Computed values

Compound; Case; Theory; Remark; ΔE, separated reactants → adsorbed products [eV]
amorphous HfO2 with 6.7 OH per nm²; "reaction Hf(NMe2)4 → HfC8H24N4(H)* (in which the surface's O-H bond parts, with what it took from the surface in brackets; Hf(NMe2)4 = tetrakis(dimethylamido)hafnium) at a full inhibitor layer of imidazole (bound by imidazole + OH* → C3H3N2* + H2O; 3.3 per nm²), 1.19 nm² cell"; optB88-vdW//r²SCAN+rVV10; "not checked against measurements; one patch of a glass that a learned potential made"; -2.22